[PET-OMat-S (machine-learned potential)] monoclinic cesium titanium selenide (CsTiSe2) in C2/c, No. 15: ΔH_f = -1.25 eV atom⁻¹
[PBEsol] rhombohedral ruthenium copper silicide (Ru3Cu2Si5) in R-3m, No. 166: ΔH_f = -0.24 eV atom⁻¹
[LDA] hexagonal cerium nickel silicide (CeNiSi) in P6_3/mmc, No. 194 (remark: doubtful: it includes the strain energy of another functional's geometry): ΔH_f = -0.69 eV atom⁻¹
[SevenNet-0 (machine-learned potential)] Mg2Nb2Sc in I4/mmm: ΔH_f = 0.18 eV atom⁻¹
[PBEsol] cubic intermetallic Ta4CoRh in F-43m, No. 216 (remark: not the ground state; doubtful): ΔH_f = 0.51 eV atom⁻¹
[PBEsol] cubic potassium molybdenum oxide (K3MoO4) in I-43m, No. 217: ΔH_f = -1.79 eV atom⁻¹
[MACE-MPA-0 (machine-learned potential)] monoclinic tin lead cadmium selenide (Sn4PbCdSe6) in C2/m, No. 12: ΔH_f = -0.46 eV atom⁻¹
[MACE-MPA-0 (machine-learned potential)] V2CSn in Ama2: ΔH_f = 0.51 eV atom⁻¹
[LDA] trigonal nickel niobium sulfide (Ni3Nb2S8) in P-3m1, No. 164 (remark: not the ground state; doubtful: it includes the strain energy of another functional's geometry): ΔH_f = -0.69 eV atom⁻¹
[r²SCAN] Ta6Pt7 in R-3m: ΔH_f = -0.48 eV atom⁻¹
[PBEsol] rhombohedral ordered InAs0.2Sb0.8 in R3m, No. 160: ΔH_f = -0.09 eV atom⁻¹
[MS0] tetragonal lanthanum copper selenide (LaCuSe) in P4/nmm, No. 129 (remark: doubtful: it includes the strain energy of another functional's geometry): ΔH_f = -0.74 eV atom⁻¹